| Crystal | Space group | Case | Method | Distance between the Si-Si neighbours that the load stretches most (at 12.5% tensile strain) [Å] | Distance between the Si-Si neighbours that the load stretches most (at 15% tensile strain) [Å] | Distance between the Si-Si neighbours that the load stretches most (at 17.5% tensile strain) [Å] | Distance between the Si-Si neighbours that the load stretches most (at 20% tensile strain) [Å] | Distance between the Si-Si neighbours that the load stretches most (at 22.5% tensile strain) [Å] |
|---|---|---|---|---|---|---|---|---|
| NbSi2 | P6222 | C40 structure, in tension along [2-1-10], other stresses relaxed | r2SCAN | 3.226 | 3.320 | 3.426 | 3.538 | 3.652 |